Computed values

With RPBE//rev-vdW-DF2, we obtain for HCOOH* dissociation to CHOH* + O* on Br/Mo(110) with 5.3 Br atoms/nm² (1.12 nm² cell) (remark: the layer rearranges into a higher form than its reference, and a lower one may exist; an adsorbed state may be short-lived; the barrier may be too high, as the path starts above the reactants' lowest state) a transition-state energy relative to the separately adsorbed products of 1.14 eV.